DFT results

formula & system & functional & remark & result \\
\hline
nonpolar orthorhombic Pbcn polymorph of Hf$_{0.5}$Zr$_{0.5}$O$_{2}$ in which Ga occupies 3.12% of the metal positions and F occupies 1.56% of the anion positions & unstressed, disorder represented by a single Zr$_{16}$Hf$_{15}$GaO$_{63}$F quasirandom cell & r²SCAN+rVV10 & - & volume per cation site 36.48 Å³ \\
OH-bearing a-InGaZnO$_{4}$ + 5.2 HCl(ads)/nm² in a rearranged geometry & removal of one surface atom as ZnCl2(g), 1.16 nm² slab cell & r²SCAN+rVV10 & not checked against measurements; a rebuilt layer, which a real surface needn't reach; an upper bound; one patch of a glass that a learned potential made & removal energy (at the easiest site found, with any ligands taken from the surface) 2.76 eV \\